Simulation summary

| formula | symmetry | system | functional | volume [Å³/atom] |
|---|---|---|---|---|
| Sn₂ZrS₅Se | P3m1 | +1.6% biaxial strain in the (0001) plane | sX-LDA | 23 |
| ordered In₀.₆Al₀.₄As | R3m | at 4 GPa | hybrid DFT (HSE06) | 25 |